Crystal  Symmetry  Method  Remark  Energy of mixing from BeSe and BeS in the F-43m structure [meV/atom]
Be₂SeS  P-4m2  r²SCAN+D4  doubtful: it includes the strain energy of another functional's geometry  15.76
Be8SeS7  F-43m  PET-MAD-S 1.6+D3(BJ) (machine-learned potential)  -  7.898